Computed values

r2SCAN+rVV10//rev-vdW-DF2 gives the reaction Cu(acac)2* → Cu(CH3C(O)CHC(CH2)O)(acac)* + H* on Al-terminated θ-CuAl2(001) precovered with 1.6 acac per nm² (1.83 nm² cell, acac: acetylacetonate) (remark: the same calculation in rev-vdW-DF2 missed its lab check on clean surfaces' barriers; the surface itself rearranges; the layer rearranges into a higher form than its reference, and a lower one may exist) a transition-state energy relative to the gas-phase reactant of -3.03 eV and a ΔΔE_TS (covered − clean, each vs. gas phase) of 0.33 eV.

RPBE//rev-vdW-DF2 gives the reaction Al(C2H5)2(Cp)* → Al(C2H5)2* + (Cp)* on Al-terminated Al3Ti(110) (remark: the barrier may be far too high, as the path may not begin at the reactant's lowest pose; DFT didn't follow the whole path) a transition-state energy relative to the gas-phase reactant of 0.63 eV.

RPBE//rev-vdW-DF2 gives the reaction Ta((CH3)3CN)(N(CH3)2)3* → Ta((CH3)3CN)(N(CH3)2)2* + N(CH3)2* on Al-terminated Al3Ta(110) a transition-state energy relative to the gas-phase reactant of 0.77 eV.

RPBE//rev-vdW-DF2 predicts that SiBr2I2* dissociation to SiBrI2* + Br* over the hexagonal MoSi2(10-11) surface with Si termination (remark: the surface itself rearranges) has a transition-state energy relative to the gas-phase reactant of 1.08 eV.

rev-vdW-DF2 predicts that Si2H6* → 2 SiH3* on F-precovered Mo(110) (10.7 F/nm²) (surface cell area 1.12 nm²) (remark: this method missed its lab check on clean surfaces' barriers; the layer has a lower arrangement that the search missed; any barrier to entering the layer is left out; only an estimate, as no saddle converged; further bonds break past the saddle) has a transition-state energy relative to the gas-phase reactant of -0.37 eV.

rev-vdW-DF2 gives the reaction SiI3N(C(CH3)(NCH(CH3)2))(CH(CH3)2)* → iPr-amd* + SiI3* on Si-terminated NiSi2(111) (iPr-amd: N,N'-diisopropylacetamidinate) (remark: this method missed its lab check) a transition-state energy relative to the gas-phase reactant of 1.29 eV.

RPBE//rev-vdW-DF2 gives the reaction Si(CH3)3(N(C(CH3)(NCH3))(CH3))* → Me-amd* + Si(CH3)3* on Ir(111) (Me-amd: N,N'-dimethylacetamidinate) a transition-state energy relative to the gas-phase reactant of 1.48 eV.

RPBE//rev-vdW-DF2 predicts that the formation of SiF2I* and an adsorbed iodine atom from SiF2I2* on silicon-terminated C49-type TiSi2(021) (Miller indices for a < c < b) has a transition-state energy relative to the gas-phase reactant of 0.63 eV.

RPBE//rev-vdW-DF2 gives HF(ads) → F(ads) + H(ads) over Ru(0001) at 3.9 nm⁻² CO precoverage (surface cell area 1.02 nm²) (remark: any barrier to entering the layer is left out) a transition-state energy relative to the gas-phase reactant of 0.58 eV.

rev-vdW-DF2 predicts that *AlHI2 → *AlI2 + *H on the Al/Co-terminated CoAl(110) facet (remark: this method missed its lab check; only an estimate, as no saddle converged) has a transition-state energy relative to the gas-phase reactant of -3.08 eV.

RPBE//rev-vdW-DF2 gives the reaction Al(iPr-amd)(CH3)2* → Al(iPr-amd)(CH3)* + CH3* on Cu(111) (iPr-amd: N,N'-diisopropylacetamidinate) a transition-state energy relative to the gas-phase reactant of 2.05 eV.

r2SCAN+rVV10//rev-vdW-DF2 gives the conversion of surface-bound NH3 to surface-bound NH2 and one H adatom on Rh(111) with acac preadsorbed at an areal density of 1.9 nm⁻² (1.57 nm² cell, acac: acetylacetonate) (remark: the same calculation in rev-vdW-DF2 missed its lab check on clean surfaces' barriers; any barrier to entering the layer is left out; the slab's lower magnetic state isn't used) a transition-state energy relative to the gas-phase reactant of 0.16 eV.

RPBE//rev-vdW-DF2 gives the reaction SiF2I2* → SiF2I* + I* on Si-terminated CoSi2(111) a transition-state energy relative to the gas-phase reactant of 0.91 eV.

RPBE//rev-vdW-DF2 predicts that the reaction Ni(iPr-amd)2* → Ni(CH3CH(CH3)NC(CH3)NC(CH3)CH3)(iPr-amd)* + H* on Al/Ni-terminated NiAl(110) precovered with 21.9 Ni per nm² (1.64 nm² cell, iPr-amd: N,N'-diisopropylacetamidinate) (remark: the barrier may be far too high, as the path may not begin at the reactant's lowest pose; the surface itself rearranges) has a transition-state energy relative to the gas-phase reactant of 1.17 eV.